Calculated properties

| formula | system | theory | remark | result |
|---|---|---|---|---|
| baddeleyite-type HfO₂ | defect pair of a Sr-for-Hf substitution and H at an interstitial site (Sr(Hf)–Hᵢ), charge 0, spin 1/2, about C1 symmetry, nucleus: Hf with 7 O at 1.97 to 2.32 Å, 2.1 Å from the atom with the most spin | r2SCAN on HSE06 geometries | this charge is never the stable one | spin density integrated over the atom's Voronoi cell -0.011 electrons |
| a-InGaZnO (In:Ga:Zn = 2:1:2) | O atom (bonded to 2 In and 1 Zn; to 3 In and 1 Zn without the defect; 2.54 Å from the defect) at an O vacancy holding one H (charge +1; as H on metal; the missing O was bonded to 1 In and 3 Zn; nearest metals Zn at 1.9 Å, Zn at 2.3 Å, Zn at 2.5 Å, In at 2.8 Å and Zn at 3.8 Å) | r2SCAN | such values missed their lab check; a learned potential made the glass | ¹⁷O quadrupole coupling constant (C_Q) 5.01 MHz; EFG asymmetry parameter η 0.72 |